Computed values

We ran r2SCAN+rVV10 on Na2CdCl4 [No. 122] and found that its energy above the lowest-energy combination of other phases is 45 meV/atom.

We ran r2SCAN meta-GGA on Zr3Co4Sn [No. 139] and found that its largest local moment is 1.40 Bohr magnetons, its J_s is 0.36 T, its spin polarization ratio at the Fermi energy (absolute value) is 100 % and its magnetic energy difference ΔE = E_other − E_FM (lowest-energy other order) is 59.2 meV per magnetic atom.

When LaRu2Zn2 [No. 129] is calculated with r2SCAN meta-GGA, the ΔE_f is -0.1 eV/atom.

When Y3ScO6 [R-3] is calculated with r2SCAN+U, the cell volume per atom is 14 Å³/atom.

We ran r2SCAN meta-GGA on CuPdF6 [P-1] and found that its magnetization M is 0.1 Bohr magnetons per atom.

When MnVO3 [No. 9] is calculated with r2SCAN meta-GGA, the ρ is 5.02 g/cm3, the energy above the lowest-energy combination of other phases is 47 meV/atom, the energy of cohesion is 5.64 eV/atom and the density of states at the Fermi level is 0.14 per eV per atom.

We ran r2SCAN+rVV10 on AlSeI [No. 11] and found that its weight loss as iodine in the first decomposition step is 54.5 %.

We ran HSE06+D3 on Hg4S3 [No. 5] and found that its cell volume per atom is 24 Å³/atom.

We ran DFT (PBEsol) on NaVWO6 [No. 143] and found that its ΔE_f is -2.2 eV/atom.

When ScPt2Si2 [P4/nmm] is calculated with r2SCAN meta-GGA, the ΔE_f is -1.0 eV/atom.

We ran r2SCAN+rVV10 on Tl5InTe4 [P-1] and found that its magnetization M is 0.0 Bohr magnetons per atom.

We ran r2SCAN meta-GGA on Nb2V4ZnAl [No. 123] and found that its ρ is 6.51 g/cm3, its energy of cohesion is 4.75 eV/atom and its density of states at the Fermi level is 1.06 per eV per atom.

When LaH2F [No. 225] is calculated with r2SCAN meta-GGA, the ΔE_f is -1.8 eV/atom.

We ran r2SCAN+D4 on TiNb2Br6 [No. 1] and found that its ρ is 5.05 g/cm3 and its energy above the lowest-energy combination of other phases is 33 meV/atom.

When TlTh2Te6 [No. 71] is calculated with r2SCAN+rVV10, the ρ is 7.45 g/cm3, the energy above the lowest-energy combination of other phases is -18 meV/atom, the energy of cohesion is 4.45 eV/atom and the density of states at the Fermi level is 0.09 per eV per atom.

When Ni2SnTe [P-6m2] is calculated with r2SCAN meta-GGA, the magnetization M is 0.0 Bohr magnetons per atom.